DFT results

zinc-blende gallium(III) phosphide, Cr replacing Ga by HSE06 (remark: less sure for a partly filled d or f shell; this method missed its lab check) => (1+/0) charge transition level above the VBM 0.22 eV, (1+/0) charge transition level below the CBM 2.04 eV, (0/1-) charge transition level above the VBM 1.00 eV, (0/1-) charge transition level below the CBM 1.26 eV; vs experimental value: GaP (F-43m): defect level above the valence band = 0.5 eV (for Cr, donor (0/+), substitutional on cation site), defect level above the valence band = 1125 meV (for Cr, acceptor, Cr3+ (d3)); GaP (zincblende, F-43m): defect level below the conduction band = 0.5 eV (for Cr, deep acceptor)
Cd_Sn point defect in suspended monolayer 1T-SnS$_2$ by rev-vdW-DF2 (remark: one charge is never the lowest in HSE06 (negative U); such values missed their lab check) => (0/1-) charge transition level above the VBM 1.01 eV, (0/1-) charge transition level below the CBM 0.47 eV, charge-state transition energy E(0/-1) on the absolute vacuum scale -5.93 eV, (1-/2-) charge transition level above the VBM 1.58 eV, (1-/2-) charge transition level below the CBM -0.10 eV, charge-state transition energy E(-1/-2) on the absolute vacuum scale -5.36 eV
Ta3N5 (Cmcm), Zn on Ta's site, on the 8f site with 6 N neighbours at a mean 2.09 Å by HSE06 => (1+/0) charge transition level above the VBM 1.15 eV, (1+/0) charge transition level below the CBM 1.12 eV
CdI2-type hafnium disulphide, B replacing Hf by DD-RSH-CAM (remark: this method missed its lab check) => (1+/1-) charge transition level above the VBM 0.74 eV, (1+/1-) charge transition level below the CBM 1.31 eV
Zn$_4$SeS$_3$ (P-43m), As replacing Se, ordered alloy by r²SCAN with HSE06 band edges + a polaron self-interaction correction (remark: may be too deep; the host's gap may be too narrow; this method missed its lab check) => (0/1-) charge transition level above the VBM 1.04 eV, (0/1-) charge transition level below the CBM 1.99 eV
wurtzite AlN (P63mc), Ge on Al's site next to a vacancy of N, in its lowest form at each charge by r²SCAN (remark: not checked against measurements) => (2+/1+) charge transition level above the VBM 2.35 eV, pressure derivative of the (+2/+1) level position above the valence-band maximum -7 meV/GPa, pressure coefficient of E$_C$ − ε(+2/+1) 49 meV/GPa
quartz (silicon dioxide) (P3$_2$21), C–B complex ($\mathrm{C_{O}}$–$\mathrm{B_{Si}}$), energetically preferred configuration in each charge state by r²SCAN (remark: not checked against measurements) => (1+/0) charge transition level above the VBM 2.51 eV, pressure derivative of the (+1/0) level position above the valence-band maximum 34 meV/GPa, pressure coefficient of E$_C$ − ε(+1/0) 59 meV/GPa
bixbyite In2O3 (Ia-3), interstitial As by r²SCAN with HSE06 band edges + a hydrogenic model with r²SCAN's band mass (remark: a lower state may be missing; the host's gap may be too narrow) => (2+/1+) charge transition level above the VBM 2.50 eV, (2+/1+) charge transition level below the CBM 0.10 eV, (1+/0) charge transition level above the VBM 2.58 eV, (1+/0) charge transition level below the CBM 0.03 eV
an adatom of Au on free-standing monolayer InSe by r²SCAN+rVV10 (remark: such values missed their lab check) => (1+/0) charge transition level above the VBM 1.08 eV, (1+/0) charge transition level below the CBM 0.99 eV, charge-state transition energy E(+1/0) on the absolute vacuum scale -5.19 eV, (0/1-) charge transition level above the VBM 1.79 eV, (0/1-) charge transition level below the CBM 0.28 eV, charge-state transition energy E(0/-1) on the absolute vacuum scale -4.47 eV
Ta on Mo's site beside O on S's site in free-standing monolayer 2H-MoS2 by HSE06 (remark: such values missed their lab check) => (1+/0) charge transition level above the VBM -0.20 eV, (1+/0) charge transition level below the CBM 2.42 eV, charge-state transition energy E(+1/0) on the absolute vacuum scale -6.57 eV, (0/1-) charge transition level above the VBM 0.79 eV, (0/1-) charge transition level below the CBM 1.44 eV, charge-state transition energy E(0/-1) on the absolute vacuum scale -5.59 eV
HfO2 (Pca21), C on O's site next to Si on Hf's site, in its lowest form at each charge by HSE06 (remark: not checked against measurements) => (1+/2-) charge transition level above the VBM 3.58 eV, pressure derivative of the (+1/-2) level position above the valence-band maximum 11 meV/GPa, pressure coefficient of E$_C$ − ε(+1/-2) -2 meV/GPa
β-trisilicon tetranitride (P6$_3$/m), Sb replacing Si by HSE06 (remark: the host's gap may be too narrow; this method missed its lab check) => (1+/1-) charge transition level above the VBM 2.91 eV, (1+/1-) charge transition level below the CBM 2.86 eV, (1-/3-) charge transition level above the VBM 5.06 eV, (1-/3-) charge transition level below the CBM 0.71 eV
borosilicate glass (4 B : 15 Si) with a single Cu interstitial, averaged over the lowest-energy site in each cell by HSE06 on r²SCAN geometries (remark: not checked against measurements; the glass is a bond-switching model) => (2+/1+) charge transition level above the VBM 0.76 eV, (1+/0) charge transition level above the VBM 5.59 eV, (0/1-) charge transition level above the VBM 5.67 eV
zinc-blende indium(III) arsenide, Ba replacing In by HSE06 (remark: not converged with the cell's size; spin-orbit coupling matters here, and is left out; this method missed its lab check) => (1+/0) charge transition level above the VBM 0.22 eV, (1+/0) charge transition level below the CBM 0.21 eV
Co on W's site beside a vacancy of Se in free-standing monolayer 2H-WSe2 by r²SCAN+rVV10 + spin-orbit coupling (remark: such values missed their lab check) => (1+/0) charge transition level above the VBM -0.03 eV, (1+/0) charge transition level below the CBM 1.44 eV, charge-state transition energy E(+1/0) on the absolute vacuum scale -5.12 eV, (0/1-) charge transition level above the VBM 0.85 eV, (0/1-) charge transition level below the CBM 0.56 eV, charge-state transition energy E(0/-1) on the absolute vacuum scale -4.24 eV
4H-carborundum, W replacing Si, 2a site, CN = 4 (C), d$_{avg}$ = 1.88 Å by HSE06 (remark: spin-orbit coupling matters here, and is left out; less sure for a partly filled d or f shell; the host's gap may be too narrow) => (2+/1+) charge transition level above the VBM 1.03 eV, (2+/1+) charge transition level below the CBM 2.10 eV, (1+/0) charge transition level above the VBM 1.68 eV, (1+/0) charge transition level below the CBM 1.45 eV; vs experimental value: SiC (4H, P63mc): defect level below the conduction band = 1.45 eV (for W, deep donor (+/0), approximate optical photoionization threshold, photo-induced absorption threshold)